DFT results

* W (space group Im-3m), randomly placed Al atoms on W sites, 12.0 per 100 lattice sites, atoms at rest, averaged over directions: PBEsol + Kubo-Greenwood (remark: not checked against measurements; spin-orbit coupling, which is left out, would probably raise it) residual electrical resistivity 108 micro-ohm cm, concentration-normalised residual resistivity of the defects 9.0 μΩ cm per % of sites
* TiAl (space group P4/mmm), randomly placed Al atoms on Ti sites, 11.8 per 100 lattice sites, or 24% of the Ti sites, atoms at rest, averaged over directions: PBEsol + Kubo-Greenwood (remark: not checked against measurements) residual electrical resistivity 111 micro-ohm cm, concentration-normalised residual resistivity of the defects 9.4 μΩ cm per % of sites
* Al₃Ir (space group P6₃/mmc, hexagonal), anti-site disordering, long-range order parameter 0.00, where 1 is ordered and 0 random, atoms at rest, averaged over directions: LDA + Kubo-Greenwood on PBEsol geometries (remark: not checked against measurements; the perfect host distorts too; the lattice partly rebuilt itself on relaxing; a cell changed shape, which a film might not allow; not fully relaxed) residual electrical resistivity 194 micro-ohm cm
* IrSi (amorphous), melt-quenched, atoms at rest: r2SCAN + Kubo-Greenwood on PBEsol geometries (remark: this method missed its lab check on glasses; the true value may be far higher, owing to localization; a learned potential made the glass) residual electrical resistivity 407 micro-ohm cm
* RuSi (space group Pm-3m), antisite disorder, long-range order parameter 0.75, where 1 is ordered and 0 random, atoms at rest, averaged over directions: LDA + Kubo-Greenwood on PBEsol geometries (remark: not checked against measurements; the true value may be far higher, owing to localization; the lattice partly rebuilt itself on relaxing; a cell changed shape, which a film might not allow; not fully relaxed) residual electrical resistivity 270 micro-ohm cm
* Ru₂Al₃ (space group I4/mmm, tetragonal), randomly distributed substitutional Ru on Al sites, 12.0 per 100 lattice sites, or 20% of the Al sites, atoms at rest, averaged over directions: PBEsol + Kubo-Greenwood (remark: not checked against measurements; run without spin, though such a defect may be magnetic; a cell changed shape, which a film might not allow) residual electrical resistivity 233 micro-ohm cm, concentration-normalised residual resistivity of the defects 19 μΩ cm per % of sites
* CoSi (cobalt monosilicide) (space group P2₁3, cubic), C atoms randomly occupying interstitial sites, 6.2 per 100 lattice sites, atoms at rest, averaged over directions: PBEsol + Kubo-Greenwood (remark: not checked against measurements; unreliable and perhaps mostly an artifact, as the method gives even the perfect crystal a sizable resistivity; the host has few or slow carriers, so it may be off severalfold; the interstitials may not be on their most stable site; another site could change it twofold or more; a cell changed shape, which a film might not allow; not fully relaxed) residual electrical resistivity 368 micro-ohm cm, concentration-normalised residual resistivity of the defects 59 μΩ cm per % of sites
* Mo (molybdenum) (space group Im3̄m, cubic), randomly distributed substitutional Al on Mo sites, 3.0 per 100 lattice sites, atoms at rest, averaged over directions: LDA + Kubo-Greenwood on PBEsol geometries (remark: not checked against measurements) residual electrical resistivity 17.4 micro-ohm cm, concentration-normalised residual resistivity of the defects 5.8 μΩ cm per % of sites
* Rh (elemental rhodium) (space group Fm3̄m, cubic), randomly distributed substitutional Al on Rh sites, 2.9 per 100 lattice sites, atoms at rest, averaged over directions: LDA + Kubo-Greenwood on PBEsol geometries (remark: not checked against measurements) residual electrical resistivity 9.6 micro-ohm cm, concentration-normalised residual resistivity of the defects 3.3 μΩ cm per % of sites
* TiSi₂ (titanium disilicide) (space group Cmcm, orthorhombic), random distribution of titanium vacancies, 12.1 per 100 lattice sites, or 36% of the Ti sites, atoms at rest, averaged over directions: LDA + Kubo-Greenwood on PBEsol geometries (remark: not checked against measurements; a cell changed shape, which a film might not allow) residual electrical resistivity 153 micro-ohm cm, concentration-normalised residual resistivity of the defects 13 μΩ cm per % of sites
* MoSi₂ (moly disilicide) (space group I4/mmm, tetragonal), randomly distributed substitutional Si on Mo sites, 3.2 per 100 lattice sites, or 10% of the Mo sites, atoms at rest, averaged over directions: r2SCAN + Kubo-Greenwood on PBEsol geometries (remark: not checked against measurements; the true value may be far higher, owing to localization; the host has few or slow carriers, so it may be off severalfold) residual electrical resistivity 320 micro-ohm cm, concentration-normalised residual resistivity of the defects 100 μΩ cm per % of sites
* Mo₈₀C₂₀ (amorphous), melt-quenched, atoms at rest: LDA + Kubo-Greenwood on PBEsol geometries (remark: the same calculation in r2SCAN missed its lab check on glasses; a learned potential made the glass) residual electrical resistivity 116 micro-ohm cm
* CoSi₂ (cobalt disilicide) (space group Fm3̄m, cubic), randomly distributed substitutional Ge on Si sites, 2.9 per 100 lattice sites, or 4% of the Si sites, atoms at rest, averaged over directions: LDA + Kubo-Greenwood on PBEsol geometries (remark: not checked against measurements; the extrapolation to zero broadening is over 20% unsure; unreliable and perhaps mostly an artifact, as the method gives even the perfect crystal a sizable resistivity) residual electrical resistivity 1.1 micro-ohm cm, concentration-normalised residual resistivity of the defects 0.38 μΩ cm per % of sites
* Rh₈₀P₂₀ (amorphous), melt-quenched, atoms at rest: LDA + Kubo-Greenwood on PBEsol geometries (remark: the same calculation in r2SCAN missed its lab check on glasses; a learned potential made the glass) residual electrical resistivity 95.7 micro-ohm cm
* RhAl (rhodium aluminide) (space group Pm3̄m, cubic), randomly distributed substitutional Rh on Al sites, 6.1 per 100 lattice sites, or 12% of the Al sites, atoms at rest, averaged over directions: r2SCAN + Kubo-Greenwood on PBEsol geometries (remark: not checked against measurements) residual electrical resistivity 175 micro-ohm cm, concentration-normalised residual resistivity of the defects 29 μΩ cm per % of sites
* VSi2 (space group P6222), randomly placed Si atoms on V sites, 5.8 per 100 lattice sites, or 17% of the V sites, atoms at rest, averaged over directions: LDA + Kubo-Greenwood on PBEsol geometries (remark: not checked against measurements; the host has few or slow carriers, so it may be off severalfold) residual electrical resistivity 180 micro-ohm cm, concentration-normalised residual resistivity of the defects 31 μΩ cm per % of sites
* Al₃Nb (niobium trialuminide) (space group I4/mmm, tetragonal), anti-site disordering, D022 structure, long-range order parameter 0.75, where 1 is ordered and 0 random, atoms at rest, averaged over directions: PBEsol + Kubo-Greenwood (remark: not checked against measurements; may be somewhat high, as the method gives the perfect crystal a resistivity too; the host has few or slow carriers, so it may be off severalfold) residual electrical resistivity 232 micro-ohm cm
* HfSi2 (space group Cmcm), randomly placed Si atoms on Hf sites, 5.9 per 100 lattice sites, or 18% of the Hf sites, atoms at rest, averaged over directions: r2SCAN + Kubo-Greenwood on PBEsol geometries (remark: not checked against measurements; many defects may have changed form on relaxing) residual electrical resistivity 143 micro-ohm cm, concentration-normalised residual resistivity of the defects 24 μΩ cm per % of sites
* Ru₂Si (space group Pnma, orthorhombic), random distribution of silicon vacancies, 6.2 per 100 lattice sites, or 19% of the Si sites, atoms at rest, averaged over directions: LDA + Kubo-Greenwood on PBEsol geometries (remark: not checked against measurements; many defects may have changed form on relaxing; a cell changed shape, which a film might not allow; not fully relaxed) residual electrical resistivity 123 micro-ohm cm, concentration-normalised residual resistivity of the defects 20 μΩ cm per % of sites
* WSi₂ (tungsten silicide) (space group I4/mmm, tetragonal), randomly distributed substitutional P on Si sites, 3.2 per 100 lattice sites, or 5% of the Si sites, atoms at rest, averaged over directions: PBEsol + Kubo-Greenwood (remark: not checked against measurements; over 15% unsure, as the sampled cells differ; the extrapolation to zero broadening is over 20% unsure; the host has few or slow carriers, so it may be off severalfold) residual electrical resistivity 12.3 micro-ohm cm, concentration-normalised residual resistivity of the defects 3.9 μΩ cm per % of sites
* Al (aluminium) (space group Fm3̄m, cubic), B atoms randomly occupying interstitial sites, 2.9 per 100 lattice sites, atoms at rest, averaged over directions: LDA + Kubo-Greenwood on PBEsol geometries (remark: not checked against measurements) residual electrical resistivity 6.9 micro-ohm cm, concentration-normalised residual resistivity of the defects 2.4 μΩ cm per % of sites
* Cu (copper) (space group Fm3̄m, cubic), randomly distributed substitutional Al on Cu sites, 2.9 per 100 lattice sites, atoms at rest, averaged over directions: LDA + Kubo-Greenwood on PBEsol geometries (remark: not checked against measurements) residual electrical resistivity 2.7 micro-ohm cm, concentration-normalised residual resistivity of the defects 0.94 μΩ cm per % of sites
* Al3Hf (space group I4/mmm), randomly placed Al atoms on Hf sites, D022 structure, 6.2 per 100 lattice sites, or 25% of the Hf sites, atoms at rest, averaged over directions: r2SCAN + Kubo-Greenwood on PBEsol geometries (remark: not checked against measurements) residual electrical resistivity 93.5 micro-ohm cm, concentration-normalised residual resistivity of the defects 15 μΩ cm per % of sites
* Ni₂Al₃ (space group P3̄m1, trigonal), random distribution of nickel vacancies, 6.0 per 100 lattice sites, or 15% of the Ni sites, atoms at rest, averaged over directions: r2SCAN + Kubo-Greenwood on PBEsol geometries (remark: not checked against measurements) residual electrical resistivity 36.4 micro-ohm cm, concentration-normalised residual resistivity of the defects 6.1 μΩ cm per % of sites